Simulation summary

When the V<sub>Sc</sub>-H<sub>i</sub> associate in cubic scandia (charge -2, on the Sc site with 6 O at 2.08 to 2.16 Å, atom: Sc with 6 O at 1.99 to 2.22 Å, 3.2 Å from the defect) is calculated with HSE06 ΔSCF on r2SCAN geometries (remark: such values missed their lab check, which had only other elements), the Sc 2p binding energy shift with respect to the corresponding site in the pristine bulk is -0.91 eV and the Sc 2p core-level binding energy shift relative to the average over Sc sites in the perfect crystal is -0.82 eV.